## Cr4 W1 [I4/m], (110) surface, 13.7 Å thick
PBEsol results
calculated band gap: 0.00 eV

## Au1 Ti2 [I4/mmm], (001) surface, 22.3 Å thick
r²SCAN+rVV10 results
calculated band gap: 0.00 eV

## Au2 O1 Rb4 [C2/m], (010) surface, 10.8 Å thick
mBEEF results
calculated band gap: 1.02 eV

## Ce1 In1 Pd2 [P6₃/mmc], (101̄0) surface, 8.0 Å thick
HSE12s results
calculated band gap: 0.00 eV
experimental value: bulk Ce1 In1 Pd2 (P63/mmc): band gap = 0 eV (a metal, no gap)